DFT results

| formula | system | theory | remark | result |
|---|---|---|---|---|
| β-Si3N4(0001) with 6.0 OH and 6.0 NH per nm² | etch step (*N)2SiF2 + HF(g) + H2O(g) → (*N)SiF3 + *NH + H2O(g) (HF breaking the Si-N back bond, with H2O as the proton's relay; once the site has reacted with 1 HF; the site also has a dative bond to *NH2), 1.50 nm² cell | RPBE//r²SCAN+rVV10 | not checked against measurements; other bonds change too; the surface is metastable, as it has a lower form | ΔE on going from isolated reactants to isolated products at the preferred site among those tested -1.78 eV |
| Zn2SiO4 (amorphous) | reaction Zn-O + HCl → Zn-Cl + H-O of one molecule with one Zn-O bond, one site picked for a low TS, d(Zn–O) = 3.36 Å, CN(attacked Zn) = 3 O, CN(leaving O) = 1 Si + 2 Zn, angles to the bond at O = 64°, 113°, 139° | r²SCAN+rVV10 | this method missed its lab check on reaction energies; a learned potential made the glass; other bonds change too; the search is unsure in glasses with a metal; the molecule falls apart with no barrier; the attacked bond doesn't fully break; counted from a lower form of the glass | reaction energy ΔE referenced to the isolated molecule and the bare glass, negative if favorable -2.02 eV |
| step in which adsorbed RhCl(CO)2 and adsorbed B react to give adsorbed Rh(CO)2 and adsorbed BCl on Rh(100) | - | rev-vdW-DF2 | this method puts whole depositions too far uphill | ΔrE for separately adsorbed species 0.20 eV |
| AlH(CH3)2Cl* → AlH(CH3)2* + Cl* on Al/Cu-terminated θ-CuAl2(101) | - | rev-vdW-DF2 | this method puts whole depositions too far uphill; a bond is so stretched that an adsorbate may be little more than its pieces | ΔrE for separately adsorbed species 0.04 eV |
| amorphous Si2N2O surface bearing 1.7 NH2 groups, 3.4 OH groups and 3.4 NH groups per square nanometer | etch step (*N)(*O)2SiF + HF(g) → (*N)(*O)SiF2 + *OH (HF breaking the Si-O back bond), at the Si initially bonded to F (1.59 Å), O (1.62 Å), O (1.62 Å) and N (1.70 Å), breaking its 1.62 Å bond, 1.18 nm² cell | RPBE//r²SCAN+rVV10 | not checked against measurements; its edge-sharing tetrahedra may be unusually reactive; one patch of a glass that a learned potential made; one site of one small amorphous model; the surface is metastable, as it has a lower form | product energy relative to the separated reactants 0.02 eV |
| the reaction Hf(CH3O)(MeCp)2* → Hf(MeCp)2* + CH3O* on Hf/N-terminated HfN(100) | - | rev-vdW-DF2 | this method puts whole depositions too far uphill | ΔrE for separately adsorbed species 0.34 eV |
| splitting of surface-bound CCHCHCHCHC into 2 surface-bound CHCHC fragments on silicon-terminated Mo5Si3(110) | - | rev-vdW-DF2 | not checked against measurements | ΔrE for separately adsorbed species 0.54 eV |
| surface reaction AlH2(CH3)* → AlH2* + CH3* on η2 CuAl(001) (Al/Cu termination, b < c < a setting) | - | r²SCAN+rVV10//rev-vdW-DF2 | this method puts whole depositions too far uphill | ΔrE for separately adsorbed species 0.24 eV |